Calculated properties

formula & symmetry & theory & R at λ = 450 nm [%] & R at λ = 550 nm [%] & R at λ = 633 nm [%] & R at λ = 650 nm [%] \\
\hline
LaNiPdSnSb & P4/nmm & r²SCAN & 39 & 45 & 51 & 52 \\
Au$_{2}$Ca$_{2}$InPd$_{5}$ & P4/mbm & r²SCAN & 51 & 51 & 51 & 51 \\
Sr3NiFe2O9 & P-3m1 & r²SCAN+U & 40 & 23 & 21 & 21 \\
AuPd$_{2}$Sb & Fm$\bar{3}$m & r²SCAN & 56 & 55 & 49 & 49 \\
CaPt5Ge2 & Immm & r²SCAN & 56 & 55 & 55 & 56 \\
Sc3RuIn3Sn2 & P-62m & r²SCAN & 55 & 52 & 46 & 45 \\
Ta5Nb6Pd & Immm & r²SCAN & 53 & 62 & 64 & 64 \\
AlCa$_{12}$Zn$_{6}$ & Im$\bar{3}$ & r²SCAN & 57 & 66 & 74 & 74 \\
PtRhTaTi & I$\bar{4}$m2 & r²SCAN & 54 & 59 & 55 & 54 \\
Hf$_{3}$NNb & Pm$\bar{3}$m & r²SCAN & 48 & 54 & 57 & 59 \\
Ba$_{2}$Bi$_{3}$ & Immm & r²SCAN+rVV10 & 50 & 51 & 52 & 52 \\
NiSi$_{2}$Zr$_{6}$ & P$\bar{6}$2m & r²SCAN & 47 & 55 & 51 & 53 \\
La5Ir2Zn5 & C2/m & r²SCAN & 47 & 46 & 55 & 57 \\
AlNiRhSc & F$\bar{4}$3m & r²SCAN & 41 & 39 & 41 & 45 \\
BaP$_{2}$Pd$_{4}$ & Cmmm & r²SCAN & 46 & 44 & 45 & 46 \\
InMg$_{2}$Ni & P4/mmm & r²SCAN & 73 & 63 & 70 & 71 \\
C14 Be$_{2}$W & P6$_{3}$/mmc & r²SCAN & 52 & 56 & 58 & 58 \\
As$_{2}$Sb$_{4}$Se$_{3}$ & C2/m & r²SCAN+rVV10 & 62 & 61 & 59 & 59 \\
Ag$_{2}$AlInSr & Imm2 & r²SCAN & 64 & 69 & 69 & 68 \\
MoRuV$_{6}$ & Amm2 & r²SCAN & 57 & 61 & 62 & 63 \\
GaGeIr$_{2}$Sr & P4/nmm & r²SCAN & 52 & 52 & 55 & 55 \\
GaIr$_{4}$MgSc$_{2}$ & P4/mmm & r²SCAN & 42 & 58 & 61 & 61 \\
Cu$_{2}$MgY$_{3}$ & P4/mmm & r²SCAN & 47 & 54 & 53 & 56 \\
Hf$_{4}$N$_{4}$Ta & I4/m & r²SCAN & 56 & 62 & 60 & 60 \\
Ga$_{2}$Ir$_{2}$Zn & P4/mbm & r²SCAN & 48 & 53 & 55 & 55 \\
Hf$_{3}$Rh & P4/mmm & r²SCAN & 50 & 57 & 57 & 57 \\
Sr2ZnBi5 & I4mm & r²SCAN+rVV10 & 63 & 68 & 72 & 73 \\
CuIrScZr & F$\bar{4}$3m & r²SCAN & 31 & 43 & 46 & 48 \\
Co$_{2}$PtTi$_{6}$ & Immm & r²SCAN & 55 & 57 & 58 & 58 \\
AgAlGaZr & Pmmm & r²SCAN & 51 & 48 & 46 & 46 \\
Ni$_{2}$ScYZn & Imm2 & r²SCAN & 51 & 52 & 52 & 54 \\
MgPtZn$_{2}$ & Pnma & r²SCAN & 58 & 62 & 67 & 67 \\